Crystal & Symmetry & Case & Method & Remark & Result \\
\hline
AlGa5N6 & P3m1, #156 & - & r2SCAN meta-GGA & doubtful: two programs disagree under PBEsol & E_f -0.80 eV atom⁻¹ \\
La3YO & Pm-3m & on the lattice of La3InO & r2SCAN meta-GGA & doubtful & density of states within about 0.2 eV of the Fermi energy 0.751 states/eV per atom \\
Pb5SrTe6 & C2/m, #12 & - & MACE-MPA-0 (machine-learned potential) & - & E_f -0.65 eV atom⁻¹ \\
Br7IMg2V2 & Cm, #8 & - & BEEF-vdW & not the ground state & average volume per atom 29.7 A^3/atom \\